DFT results

1. Ni5PdS8 (F-43m): r2SCAN incompressibility 109 GPa
2. Ag2Sc2GeO6 (C2/m): r2SCAN incompressibility 102 GPa
3. Y4InTe3 (Cmmm): r2SCAN+rVV10 incompressibility 60 GPa
4. La2Ir4InSb3 (P-4m2): r2SCAN incompressibility 141 GPa
5. Rh2In2Ga (Immm): r2SCAN incompressibility 135 GPa
6. CaIn2S4 (P4122): r2SCAN incompressibility 68 GPa
7. InSbSe (Cm): r2SCAN+rVV10 incompressibility 34 GPa
8. TbPS (Pnma): r2SCAN incompressibility 88 GPa